- TiMnRhGe (space group No. 216), same cell size and shape as TiMnRhSn: GGA-PBEsol (remark: doubtful; without LO-TO splitting) highest Γ-point phonon frequency 206 cm-1
- WPt<sub>2</sub>S<sub>2</sub>Se<sub>4</sub> (space group No. 156): rVV10 (remark: without LO-TO splitting) highest Γ-point phonon frequency 304 cm-1